Computed values

We ran RPBE//rev-vdW-DF2 on CCCHO/Mo(321) (remark: the same calculation in rev-vdW-DF2 missed its lab check) and found that its ΔE_form with CH4, H2O and H2 gases as the energy reference is 3.33 eV.

We ran DFT (PBEsol) on polar orthorhombic (Pca21) HfO2 with Zr on 25% of the cation sites, with the dopants filling adjacent cation planes in turn, normal to the polar phase's b axis (stress-free, Hf24Zr8O64 cell, uniform polarization reversal with oxygen crossing the cation planes, through Pbcm) (remark: the same calculation in r2SCAN+rVV10 missed its lab check; real films switch at far lower fields) and found that its Ec (intrinsic, max. path slope, forward) is 17.0 MV/cm and its intrinsic Ec from the steepest slope of the path (backward) is 17.0 MV/cm.

When the reaction Ti(N(CH3)2)* + H* → Ti* + HN(CH3)2* on Si-terminated C49-TiSi2(021) (axes a < c < b) is calculated with rev-vdW-DF2, the Ti-N separation at the saddle point for the dissociating bond is 3.48 Å, the nitrogen-hydrogen distance in the activated complex (bond being formed) is 1.59 Å, the magnitude of the TS imaginary frequency with the slab atoms held fixed is 923 cm⁻¹, the Q_ads^TS (Bader, net) is 0.13 e and the zero-point energy correction to the forward activation energy is -0.04 eV.

When a chromium dopant on a hafnium site in ordered Hf0.5Zr0.5O2 (No. 2) (ordered phase of the alloy) is calculated with HSE06 hybrid DFT (remark: less sure for a partly filled d or f shell; the host's gap may be too narrow; this method missed its lab check), the (2-/1-) level relative to the valence band maximum is 4.47 eV and the (2-/1-) level's depth below the conduction band minimum is 0.98 eV.

When SiF3 adsorbed on Si-terminated t-WSi2(112) is calculated with rev-vdW-DF2 (remark: this method missed its lab check), the ΔE_form with HF, SiH4 and H2 gases as the energy reference is -4.65 eV.

When the H3O⁺-assisted cleavage of the Si–N bond of Si(OH)3-NH2 (a Si3N4 model cluster) by HF in water (3 extra explicit H2O, [preassociated etchant] = 1 M, associative mechanism) is calculated with ωB97M-V/SMD//B3LYP-D4 (remark: this method missed its lab check), the Gibbs free energy of association of the separated reactants into the reactant complex at 25 °C is -21.3 kJ mol⁻¹, the first transition-state free energy with respect to infinitely separated reactants (silicon–fluorine bond formation and hydrogen transfer, 25 °C) is -11.2 kJ mol⁻¹, the Gibbs free energy of the intermediate (adduct) relative to the separated reactants at 25 °C is -58.4 kJ mol⁻¹, the G_rel of transition state 2 (H transfer and Si–N bond rupture, 25 °C, zero at the isolated reactants) is -33.8 kJ mol⁻¹ and the ΔG of the product complex vs. separated reactants (25 °C) is -106.9 kJ mol⁻¹.

We ran optB86b-vdW on r2SCAN geometries on Pt migration by the vacancy mechanism in TaSi2 (P6222) (on Si's site, paired with a vacancy of Si) (remark: not checked against measurements) and found that its impurity–vacancy binding energy (positive if attractive) is -0.05 eV.

We ran r2SCAN+rVV10//rev-vdW-DF2 on the bond scission step Si(CH3)2(OC(CH3)(CHC(CH3)(O)))(ad) → Si(CH3)(OC(CH3)(CHC(CH3)(O)))(ad) + CH3(ad) at the (111) face of Ir (remark: the same calculation in rev-vdW-DF2 missed its lab check) and found that its transition-state energy relative to the adsorbed reactant is 0.15 eV.

We ran ωB97M-V//ωB97X-D3(BJ) on gaseous RuCp(dmpd) (name: (cyclopentadienyl)(2,4-dimethylpentadienyl)ruthenium) and found that its change in cation energy upon geometry optimization from the neutral structure is -0.44 eV.

We ran transition-state theory on ωB97M-V//r2SCAN+rVV10 with a CCSD(T) cluster correction on the reaction Ge2H6(g) + H* → GeH3* + GeH4(g) (exchange with a surface group; the two bonds swap partners) at a surface Si atom on biaxially strained H-covered Si(001)-(2×1), ε = −3.0% (2.22 nm² slab cell) (remark: not checked against measurements; a lower path may exist) and found that its base-10 logarithm of the per-site rate (s⁻¹, per free site) of barrier crossing from the gas at 1 Torr and 400 °C is -17.8, its base-10 logarithm of the per-site rate (s⁻¹, per free site) of barrier crossing from the gas at 1 Torr and 600 °C is -13.0, its base-10 logarithm of the per-site rate (s⁻¹, per free site) of barrier crossing from the gas at 1 Torr and 800 °C is -10.0, its base-10 logarithm of the per-site rate (s⁻¹, per free site) of barrier crossing from the gas at 1 Torr and 1000 °C is -7.8, its log10 k (s⁻¹) for barrier crossing from the adsorbed state, 400 °C is -9.6 and its log10 k (s⁻¹) for barrier crossing from the adsorbed state, 600 °C is -4.3.

We ran LAK on r2SCAN geometries on an O atom (bonded to 4 In; 2.67 Å from the defect) at an O vacancy holding two H (charge 0; as two H on metals; the missing O was bonded to 3 In and 1 Ga; nearest metals In at 2.2 Å, In at 2.2 Å, In at 2.2 Å, Ga at 2.3 Å and In at 3.1 Å) in a-InGaZnO (In:Ga:Zn = 4:1:1) (remark: such values missed their lab check; a learned potential made the glass) and found that its oxygen-17 quadrupolar coupling C_Q is -1.93 MHz.

We ran r2SCAN+rVV10 on a shorted capacitor of wurtzite AlN (0001) between Pd(110) electrodes (8 cation planes thick, fcc Pd strained to fit the film, abrupt single-domain model) (remark: not checked against measurements) and found that its fraction of the bulk out-of-plane polarization retained at the center of the film is 98 %.

When the reaction O-H* + Ru(EtCp)2 → O-Ru(EtCp)* + EtCpH (Ru(EtCp)2 = bis(ethylcyclopentadienyl)ruthenium) at a full inhibitor layer of acetylacetone (enol) (bound by Hacac + OH* → C5H7O2* + H2O; 2.8 per nm²), less one molecule per cell, on OH-terminated wz-CoO(0001), 5.7 bridge-bonded OH per nm², a model for cobalt's native oxide (1.40 nm² periodic slab, gas held at 10 Pa) is calculated with transition-state theory on optB88-vdW//r2SCAN+rVV10 (remark: not checked against measurements; an unconfirmed saddle; other bonds change too; this method nearly closes the oxide's gap; with estimated vibrations), the common logarithm of the forward reaction rate coefficient (per second, from the adsorbed state) at 250 °C is -10.6.

We ran HISS on interstitial H near the interface of Al2O3 on As-terminated In0.5Ga0.5As(001) (1.6 Å into the In0.5Ga0.5As from interface 2, the lower As-terminated (001) face of In0.5Ga0.5As against Al2O3, bonded to 1 As at charge +1, bonded to 1 As at charge -1) (remark: one site in one model; not converged with the cell's size; the same calculation in HSE06 missed its lab check) and found that its U_eff = E(q+1) + E(q−1) − 2E(q) at q = 0 is -0.11 eV.

When gaseous W(CO)2(N2)⁺ (quartet, cation of: dicarbonyl(dinitrogen)tungsten) is calculated with ωB97X-D3(BJ), the highest integrated spin density on one carbonyl ligand (Hirshfeld partitioning) is 0.19 and the Hirshfeld spin population on the dinitrogen ligand is 0.08.

We ran r2SCAN meta-GGA on an O atom (bonded to 1 In and 2 Ga; 3.61 Å from the defect) at interstitial H (charge +1; as a hydroxyl; nearest metals Zn at 2.4 Å, Ga at 2.5 Å, In at 2.6 Å, In at 2.9 Å and Ga at 3.0 Å) in amorphous In-Ga-Zn oxide (In:Ga:Zn = 3:2:1) (remark: not checked against measurements; a learned potential made the glass; without the cell's charged background, about 0.2 eV higher per unit of positive charge; with the core hole its sign may differ) and found that its initial-state O 1s core-level binding energy shift relative to the O average in the defect-free film is 0.11 eV and its O 1s binding energy shift in the initial-state approximation, relative to the same atom without the defect is 0.26 eV.

When a hydrogen interstitial defect paired with a carbon dopant on a nitrogen site in wurtzite aluminium nitride (No. 186) (most stable configuration of each charge state) is calculated with HSE06 hybrid DFT (remark: not checked against measurements), the relaxation volume ΔV_rel of the +1 charge state, Fermi energy at the valence band edge is 5.6 Å³, the relaxation volume in charge state +1 with the Fermi level at the conduction band minimum is 12.6 Å³, the strain derivative of the defect formation energy, dE_f/dε, for biaxial tension in the (001) plane, q = +1, EF at the VBM is -56 meV/%, the strain derivative of the defect formation energy for uniaxial stress along [100] (tensile strain positive), charge state +1, EF at the VBM, minimum over defect orientations is -54 meV/% and the upper limit over orientations of the formation energy vs. tensile strain slope, uniaxial stress along [100], charge +1, Fermi energy at the valence band edge is -3 meV/%.

We ran scalar-relativistic ωB97M-V on a single gas-phase pair of neutral Li and Zn atoms (lowest state identified, atoms colliding head-on, vs. initial relative kinetic energy) (remark: not checked against measurements) and found that its apsis of the collision at 1000 eV is 0.2661 Å and its apsis of the collision at 3000 eV is 0.1576 Å.

We ran r2SCAN-D4//PBE0-D3(BJ) on the gas-phase reaction HfCl3(OiPr) → HfHCl3 + Me2CO (remark: not checked against measurements) and found that its reaction enthalpy at 298 K is 257.5 kJ mol⁻¹.

When B-substituted wurtzite GaN (8.33% cation-site substitution) ((0001) film, εxx = εyy = -1%, single SQS cell (Ga44B4N48)) is calculated with r2SCAN meta-GGA (remark: not checked against measurements), the unit-cell parameter a is 3.100 Å and the unit-cell parameter c is 5.128 Å.

When CF3C2H4SH adsorbed on pristine TiN(100) (lateral cell area: 1.16 nm²) is calculated with r2SCAN+rVV10, the shortest distance from the molecule's S to the surface's Ti is 2.68 Å and the net Bader charge of the adsorbed molecule is -0.07 e.

When an O atom (neighbours Zn at 1.89 Å (which has 4 O), In at 2.06 Å (5 O), In at 2.14 Å (5 O), In at 2.52 Å (6 O); 3.4 Å from the defect) at an O vacancy (charge 0; the missing O was bonded to 2 In, 1 Ga and 1 Zn; nearest metals In at 1.5 Å, In at 1.7 Å, Ga at 2.3 Å, Zn at 2.9 Å and Ga at 3.4 Å) in amorphous In-Ga-Zn oxide (In:Ga:Zn = 3:1:2) (1 eV broadening, energy scale calibrated to ZnO's measured peak) is calculated with r2SCAN with half a core hole (remark: not checked against measurements; a learned potential made the glass; includes a lasting rearrangement of the glass), the oxygen K-edge photoabsorption cross section at peak 1 of 4 is 0.98 Mb, the peak absorption cross section at the oxygen K edge (2nd peak out of 4) is 0.89 Mb, the O K-edge XANES peak cross-section (peak 3 of 4) is 0.78 Mb and the σ_peak (O K-edge, peak 4 of 4) is 0.52 Mb.

When the reaction Hf(acac)4* + 4 H* (on O) → Hf vacancy holding 4 H + Hf(acac)4(g) at a top Hf atom (originally bonded to 5 O) on amorphous HfO2 at zero adsorbate coverage (lateral cell area of 1.19 nm²) is calculated with rev-vdW-DF2//r2SCAN+rVV10 (remark: not checked against measurements; a state may be metastable; crowded by its periodic images; one patch of a glass that a learned potential made), the ΔE_des of the etch product is 2.31 eV.

We ran binary-encounter-Bethe (BEB) theory on Hartree-Fock orbitals with an ωB97M-V threshold on gaseous Li(allyl) (name: (allyl)lithium) (remark: not checked against measurements) and found that its ionization rate constant Kiz for Maxwellian electrons at Te = 2 eV is 1.2e-15 m³/s, its ionization rate constant Kiz for Maxwellian electrons at Te = 3 eV is 5.5e-15 m³/s, its ionization rate constant Kiz for Maxwellian electrons at Te = 5 eV is 2.3e-14 m³/s and its ionization rate constant Kiz for Maxwellian electrons at Te = 10 eV is 8.9e-14 m³/s.